At the DFT (r2SCAN) level, the copper magnesium sulfide Cu2Mg3S4 (R-3m, #166) shows an enthalpy of formation of -1.16 eV atom⁻¹.
At the r²SCAN+rVV10 level, cubic zinc sulfide (110) on a trigonal silicon nitride (10-10) substrate shows an interface separation energy of 1.54 J/m^2, a d_min (film–substrate) of 2.00 angstrom and an interface dipole (ID) of 0.684 eV.
At the DFT (r2SCAN) level, the interface between Au3Pt and a-HfO2 (remark: a learned potential made the glass; this method failed a lab check: effective work function on HfO₂) shows a Φ_m,eff of 4.98 eV.
At the r²SCAN+rVV10 level, calcium tungstate (001) on a GeAsSe(001) substrate shows an interface separation energy of 0.336 J/m^2, a d_min (film–substrate) of 3.10 angstrom and an interface dipole (ID) of 0.258 eV.
At the r²SCAN+rVV10 with HSE06 band edges level, a zirconium digermanide (010)/magnesium oxide (100) Schottky contact (remark: this method failed a lab check: a barrier's change between two metals on one substrate) shows an n-type SBH of 2.52 eV and a p-type SBH of 4.17 eV.
According to r²SCAN+rVV10 with HSE06 band edges, bismuth selenide (0001) covered by hexagonal molybdenum disulfide (0001) has a valence-band offset (MoS2 minus Bi2Se3) of 0.212 eV and a conduction-band offset (MoS2 minus Bi2Se3) of 1.44 eV.
According to r²SCAN+rVV10, CuBSe2(101) on an AlGaN2(100) [wurtzite (11-20)] substrate has an interface separation energy of 1.32 J/m^2, a d_min (film–substrate) of 1.93 angstrom and an interface dipole (ID) of 0.515 eV.
According to r²SCAN+rVV10 with HSE06 band edges, copper(001)/tungsten trioxide (−101) has an n-type SBH of 0.0387 eV.
At the r²SCAN+rVV10 with HSE06 band edges level, tetragonal lead titanate (100) covered by lanthanum oxytelluride (102) shows a valence-band offset (La2O2Te minus PbTiO3) of 1.65 eV and a conduction-band offset (La2O2Te minus PbTiO3) of 1.41 eV.
At the r²SCAN+rVV10 with HSE06 band edges level, tristrontium silicate (110) covered by tungsten disulfide (0001) shows a valence-band offset (WS2 minus Sr3SiO5) of -0.169 eV and a conduction-band offset (WS2 minus Sr3SiO5) of -4.28 eV.
At the r²SCAN+rVV10 with HSE06 band edges level, a titanium nitride (100)/zirconium triselenide (001) Schottky contact (remark: this method failed a lab check: a barrier's change between two metals on one substrate) shows an n-type SBH of 0.314 eV and a p-type SBH of 0.633 eV.
At the r²SCAN+rVV10 level, C2/m CuAl(001) on F-43m AlSb(100), fit 2 shows a d_min (film–substrate) of 2.38 angstrom and an interface dipole (ID) of -0.803 eV.
At the r²SCAN+rVV10 level, monolayer gallium selenide on a magnesium(0001) electrode shows an unrelaxed work of separation W_sep of 0.218 J/m^2, an interfacial separation d_int of 3.58 angstrom, a work function Φ of the contact of 3.89 eV and a change in vacuum level upon adsorption of the 2D material of 0.0216 eV.
According to DFT (r2SCAN), the silicon(111)/iridium oxide interface has an interfacial energy per unit area (γ_int) of -5.72 J/m^2.
At the r²SCAN+rVV10 level, W(110) on Nb2O5(110) (B-type pentoxide structure) shows an equilibrium interface separation d_eq of 1.36 angstrom.
According to r²SCAN+rVV10, PtIn2(111) on a bismuth oxyselenide (101) substrate (remark: this method failed a lab check: work of separation) has an interface separation energy of 0.733 J/m^2.
According to HSE06 with spin-orbit coupling where it matters, at 300 K, spinel Sn2GeN4 has an electron density-of-states effective mass (HSE06) of 0.16 m0.
At the r²SCAN+rVV10 level, Sr3Ti2O7(001) on a molybdenum diselenide (0001) substrate shows an interface separation energy of 0.429 J/m^2, a d_min (film–substrate) of 3.25 angstrom and an interface dipole (ID) of -0.532 eV.
At the DFT (r2SCAN) level, YZr4N2 (R-3m) shows a magnetic moment of 0.00 μB per atom.
At the r²SCAN+rVV10 level, ruthenium dioxide (101) on a diplatinum silicide (101) substrate shows an interface separation energy of 1.48 J/m^2, a d_min (film–substrate) of 1.69 angstrom and a Φ(RuO2) − Φ(Pt2Si) of 0.287 eV.
At the r²SCAN+rVV10 level, ruthenium dioxide (100) on a cadmium fluoride (110) substrate (remark: this method failed a lab check: work of separation) shows an interface separation energy of 0.991 J/m^2.
At the HSE06+SOC level, an In0.5625Al0.4375As/In0.125Ga0.875As0.125Sb0.875 heterostructure, (001) orientation, at the in-plane lattice constant of InP shows a conduction-band offset (In0.125Ga0.875As0.125Sb0.875 minus In0.5625Al0.4375As) of 0.285 eV, a valence-band offset (In0.5625Al0.4375As minus In0.125Ga0.875As0.125Sb0.875) of -1.06 eV, a computed energy gap of In0.5625Al0.4375As of 1.29 eV and a computed energy gap of In0.125Ga0.875As0.125Sb0.875 of 0.517 eV.
According to DFT (r2SCAN), WTe3O12 (R-3) has a high-frequency dielectric constant ε_∞ (r2SCAN) of 4.96.
At the HSE06+SOC level, an In0.9375Ga0.0625As/In0.3125Al0.1875Ga0.5Sb heterostructure, (001) orientation, at the in-plane lattice constant of In0.875Al0.125As shows a conduction-band offset (In0.3125Al0.1875Ga0.5Sb minus In0.9375Ga0.0625As) of 1.06 eV, a valence-band offset (In0.9375Ga0.0625As minus In0.3125Al0.1875Ga0.5Sb) of -0.671 eV, a computed energy gap of In0.9375Ga0.0625As of 0.322 eV and a computed energy gap of In0.3125Al0.1875Ga0.5Sb of 0.708 eV.